Computed values

| formula | symmetry | system | theory | result |
|---|---|---|---|---|
| H13 Li1 Mg4 Ru2 | P6_3/mmc | - | the Bethe-Salpeter equation (on r²SCAN's bands) | Eb^BSE (lowest singlet exciton) 0.770 eV; singlet–triplet exchange splitting of the lowest exciton 177.5 meV; energy of the first non-dark singlet exciton relative to the lowest singlet 138 meV |
| Cu4 Sn1 | R-3m | - | vdW-DF-cx | ΔHf 0.0 eV/atom |
| NiAs-type IrSn | P63/mmc | - | DFT-r2SCAN | rms electron velocity at the Fermi level 9.18 10⁵ m/s; a-axis plasma energy ħω_p 6.91 eV; b-axis plasma energy ħω_p 6.91 eV; plasma frequency ωp along c 5.32 eV |
| Mn2Ru(CN)6 | P-31m | - | DFT-HSE06 | calculated Eg^dir 4.61 eV; calculated band gap in the presence of spin-orbit coupling 4.51 eV |
| Al5 Mn7 Ni4 | P4mm | - | r²SCAN, Reuss's bound at 300 K | BR (300 K, r2SCAN) 83.1 GPa |
| Tm5Pb2Ge2 | Cmce | - | DFT-r2SCAN | density 10.10 g cm⁻³; decomposition energy (negative if stable) -7 meV/atom; N(EF) 0.34 per eV per atom |
| B8 Ta3 | P6/mmm | spin-orbit: if heavy | Ziman's formula (on r²SCAN's electron-phonon coupling, with PBEsol's spin-orbit correction) | d ln ρe-ph/dT at T = 300 K (r2SCAN, SOC-corrected where applicable) 0.478 % per K |
| HfTiMoO7 | Cmcm | gap: G0W0 | the Bethe-Salpeter equation (on r²SCAN's bands) | Eb^BSE (lowest singlet exciton) 0.154 eV; energy of the first non-dark singlet exciton relative to the lowest singlet 154 meV; singlet–triplet exchange splitting of the lowest exciton 0.100 meV |
| Ca1 P2 Sr2 | Cmc2_1 | - | r²SCAN+rVV10 | lattice thermal conductivity along the most conductive direction at 300 K (BTE, r2SCAN) 2.36 W/mK |
| Pt5AgP | P4/mmm | - | r²SCAN+rVV10 | ΔHf -0.2 eV/atom |
| As2 Cs7 Cu3 | P-3m1 | - | DFT-r2SCAN | incompressibility 3 GPa |
| B2 P1 S1 | P-3m1 | - | DFT-r2SCAN | cell volume per atom 13 Å³ per atom |